Simulation summary

Within r2SCAN, kesterite ZnAg₂SiSe₄ is found to have a wavenumber shift per unit pressure of the highest-lying mode of 7.2 cm-1/GPa, a mode gamma of the highest-energy phonon of 1.06, a lowest Grüneisen parameter among modes from 50 cm-1 upward of 0.4 and a bulk modulus of 58 GPa.
Rb2CoS2 in Ibam was studied in r2SCAN+rVV10 and HSE06, where its static dielectric constant equals 6.8.
PdSiS₃ in C2/m was studied in r2SCAN+rVV10, where its constant-volume specific heat (Cv, 298 K) equals 0.455 J/g·K.
YLaTe₃ in Cmcm (at T = 600 K) was studied in r2SCAN+rVV10, where its κph ∥ a equals 0.96 W/mK, its phonon thermal conductivity along b equals 0.55 W/mK and its κph ∥ c equals 0.69 W/mK.